amorphous GaZnO_x (Ga/Zn = 1/5), Zn atom (bonded to 4 O; 3.14 Å from the defect) at interstitial H (charge -1; as a hydroxyl; nearest metals Zn at 2.4 Å, Zn at 2.5 Å, Zn at 2.6 Å, Zn at 2.6 Å and Zn at 2.8 Å) | LAK on r2SCAN geometries (remark: such values missed their lab check; a learned potential made the glass; it may ionize in a larger cell; metals trap two of the electrons, and in HSE06 such forms are almost never as stable as charge +1; includes a lasting rearrangement of the glass; the sign means little, as η is near 1) | C_Q(⁶⁷Zn): 15.6 MHz
amorphous GaZnO_x (Ga/Zn = 1/2), Zn atom (bonded to 4 O; to 5 O without the defect; 2.70 Å from the defect) at interstitial H (charge -1; as a hydroxyl; nearest metals Zn at 2.2 Å, Zn at 2.4 Å, Zn at 2.4 Å, Zn at 2.4 Å and Zn at 2.7 Å) | DFT-r2SCAN (remark: such values missed their lab check; a learned potential made the glass; metals trap two of the electrons, and in HSE06 such forms are almost never as stable as charge +1; includes a lasting rearrangement of the glass) | C_Q(⁶⁷Zn): -16.7 MHz | EFG tensor asymmetry: 0.24